Calculated properties

PBE0-D3(BJ)//ωB97X-D3(BJ) predicts that the CO⁺ + OH⁻ channel in the electron-impact ion-pair dissociation of gas-phase HOCO (parent molecule: hydroxyformyl radical) (remark: not checked against measurements) has a thermochemical threshold energy at 0 K of 13.79 eV.

r2SCAN-D4//ωB97X-D3(BJ) gives the gas-phase ion-pair formation e⁻ + Zn(NH2)2 → Zn(NH2)⁺ + NH2⁻ + e⁻ (remark: not checked against measurements) a thermochemical threshold energy at 0 K of 11.05 eV.

PBE0-D3(BJ)//ωB97X-D3(BJ) predicts that the gas-phase dissociative ionization e⁻ + RuMeCl3 → RuMeCl2⁺ + Cl + 2 e⁻ (remark: not checked against measurements; a ground state's spin is unsure) has a thermochemical threshold energy at 0 K of 11.60 eV.

r2SCAN-D4//ωB97X-D3(BJ) predicts that the gas-phase dissociative electron attachment e⁻ + GaEt2Cl → GaEtCl + C2H5⁻ (remark: not checked against measurements) has a thermochemical threshold energy at 0 K of 3.10 eV.